DFT results

crystal & symmetry & system & theory & result \\
\hline
Ga5Al3P8 & R3m & - & r²SCAN & conduction-band effective mass 0.40 m₀ \\
Ge$_{2}$SnTe$_{4}$ & C2/m & -1.6% biaxial strain in the (001) plane & PET-MAD-S 1.6 (machine-learned potential) & volume 30.1 Å³ per atom \\
ordered Mg$_{0.25}$Hg$_{0.75}$Se & C2/m & - & HSE06 & average distance from the Hg site to its 6 nearest neighbors 3.000 Å \\
Zr4Ti4ZnAg3 & I4mm & - & AM05 & DOS within ~0.4 eV of E$_{F}$ 0.939 states/eV per atom \\